DFT results

gaseous AsH2Cl by PBE0-D3(BJ) → dipole moment 1.95 D, HOMO energy -7.90 eV, calculated HOMO-LUMO gap 6.37 eV, zero-point energy 43.5 kJ/mol, standard entropy at 298 K 269 J/(mol K), harmonic wavenumber of the strongest infrared band 2190 cm-1
isolated system of one neutral aluminum atom and one neutral yttrium atom, lowest state found, positive when the dipole vector (− to +) points toward Y by scalar-relativistic r²SCAN → dipole moment (0.2 Å apart) 3.32 D, dipole moment (0.25 Å apart) 1.41 D, dipole moment (0.3 Å apart) 1.55 D, dipole moment (0.35 Å apart) 2.00 D, dipole moment (0.4 Å apart) 2.60 D, dipole moment (0.45 Å apart) 3.08 D
isolated system of one neutral zirconium atom and one neutral thallium atom, lowest state found, positive when the dipole vector (− to +) points toward Tl by scalar-relativistic r²SCAN → dipole moment (2.4 Å apart) -2.21 D, dipole moment (2.6 Å apart) -2.34 D
gaseous PbOF, name: fluorooxolead by ωB97M-V without VV10//ωB97X-D3(BJ) → dipole moment 4.71 D
an isolated pair of neutral Cl and I atoms, lowest electronic state found, positive if the I end is positive by scalar-relativistic r²SCAN → dipole moment (2 Å apart) 0.23 D, dipole moment (2.2 Å apart) 0.77 D
isolated system of one neutral molybdenum atom and one neutral iodine atom, lowest state found, positive when the dipole vector (− to +) points toward I by scalar-relativistic r²SCAN → dipole moment (0.35 Å apart) -2.93 D, dipole moment (0.4 Å apart) -3.98 D, dipole moment (0.45 Å apart) -3.68 D, dipole moment (0.5 Å apart) -3.58 D, dipole moment (0.6 Å apart) 0.39 D, dipole moment (0.7 Å apart) 1.72 D
an isolated pair of neutral Br and Cd atoms, lowest electronic state found, positive if the Cd end is positive by scalar-relativistic r²SCAN → dipole moment (0.3 Å apart) 5.18 D, dipole moment (0.35 Å apart) -0.43 D, dipole moment (0.4 Å apart) -3.29 D, dipole moment (0.45 Å apart) -0.71 D, dipole moment (0.5 Å apart) -1.24 D, dipole moment (0.6 Å apart) 1.09 D
gaseous ZrOF2, name: difluorooxozirconium by ωB97M-V without VV10//ωB97X-D3(BJ) → dipole moment 3.67 D
gaseous HfEt3 by PBE0-D3(BJ) → dipole moment 0.02 D, HOMO energy -4.51 eV, calculated HOMO-LUMO gap 3.22 eV, zero-point energy 492.5 kJ/mol, standard entropy at 298 K 488 J/(mol K), harmonic wavenumber of the strongest infrared band 3023 cm-1
gaseous Y(iPr-fmd)3, iPr-fmd: N,N'-diisopropylformamidinato by PBE0-D3(BJ) → dipole moment 0.00 D, HOMO energy -5.71 eV, calculated HOMO-LUMO gap 5.52 eV, zero-point energy 1699.1 kJ/mol, standard entropy at 298 K 905 J/(mol K), harmonic wavenumber of the strongest infrared band 1634 cm-1
isolated system of one neutral scandium atom and one neutral zirconium atom, lowest state found, positive when the dipole vector (− to +) points toward Zr by scalar-relativistic r²SCAN → dipole moment (1.2 Å apart) 0.42 D, dipole moment (1.3 Å apart) -0.05 D, dipole moment (1.4 Å apart) -0.38 D, dipole moment (1.5 Å apart) -0.98 D, dipole moment (1.6 Å apart) -1.13 D, dipole moment (1.8 Å apart) -1.08 D
gaseous HfCp2(NH2), name: amidobis(cyclopentadienyl)hafnium by ωB97M-V without VV10//ωB97X-D3(BJ) → dipole moment 0.14 D
gaseous HfCl3(NCO) by PBE0-D3(BJ) → dipole moment 0.25 D, HOMO energy -9.38 eV, calculated HOMO-LUMO gap 7.26 eV, zero-point energy 44.4 kJ/mol, standard entropy at 298 K 414 J/(mol K), harmonic wavenumber of the strongest infrared band 2357 cm-1
gaseous SiF3I by PBE0-D3(BJ) → dipole moment 1.23 D, HOMO energy -8.63 eV, calculated HOMO-LUMO gap 7.66 eV, zero-point energy 27.1 kJ/mol, standard entropy at 298 K 329 J/(mol K)
gaseous Rh(C2H5)(acac)I(CO), acac: acetylacetonate by ωB97X-D3(BJ) → dipole moment 5.87 D
isolated system of one neutral helium atom and one neutral bromine atom, lowest state found, positive when the dipole vector (− to +) points toward Br by scalar-relativistic r²SCAN → dipole moment (2.2 Å apart) -0.34 D, dipole moment (2.4 Å apart) -0.22 D, dipole moment (2.6 Å apart) -0.14 D, dipole moment (2.8 Å apart) -0.09 D